formula & theory & energy from the start [eV] \\
\hline
GaN: the GaN(10−10) surface with 1 O and 3 H added, structure fdec89 & PBEsol & -0.53 \\
Si: the Si(001) surface with 3 Cl, 1 P and 1 Si added, structure e0b22a & r²SCAN & -0.25 \\
SiO2: α-quartz with 2 N, 1 P and 1 H added, and 1 O and 1 Si removed, in charge state +1, structure bc82d8 & PBEsol & -1.74 \\
HfO2: the (−111) surface of monoclinic HfO2 with 1 N, 1 O and 2 H added, structure 4d0846 & PBEsol & -4.61 \\
MgO: MgO with 1 C and 2 H added, and 1 Mg removed, in charge state +2, structure 22c558 & PBEsol & -1.12 \\
Al2O3: α-Al2O3 with 1 Ga and 1 O added, and 1 Al removed, structure 6d6304 & PBEsol & -0.19 \\